{"compound": "Ru", "space_group": "P6₃/mmc, no. 194", "system": "randomly placed W atoms on Ru sites, N_defects/N_sites = 3.1/100", "method": "PBEsol", "d_min(W–W) [Å]": 2.70, "shortest W–Ru distance [Å]": 2.60, "d_min(Ru–Ru) [Å]": 2.60}